DFT results

Compound; Symmetry; Functional; Remark; Result; observed
double perovskite cesium sodium scandium chloride; -; r²SCAN; -; volume 29 Å³ per atom; -
rhombohedral Be2P3O6F7; R32; r²SCAN; -; "density 1.64 g/cm³; energy above competing phases -4 meV/atom; cohesive energy 5.07 eV/atom"; -
orthorhombic FeSeI; Pmn21; r²SCAN+rVV10; -; "density 4.84 g/cm³; cohesive energy 3.31 eV/atom"; -
behierite (tantalum borate); -; r²SCAN; without LO-TO splitting; highest zone-center phonon 1004 cm⁻¹; -
Au2Ga3; P63/mmc; r²SCAN; -; bulk modulus 97 GPa; -
hexagonal LaRh6Ge4; P-6m2; r²SCAN; -; volume 16 Å³ per atom; -
hexagonal molybdenum ditelluride (MoTe2); P63/mmc; r²SCAN+rVV10; -; "density 7.21 g/cm³; energy above competing phases 17 meV/atom; cohesive energy 3.96 eV/atom"; MoTe2 (hexagonal, P63/mmc): density 7.7 g/cm³ (298 K)
orthorhombic ZrPtGe; Pnma; r²SCAN+rVV10; -; magnetic moment 0.0 μB per atom; -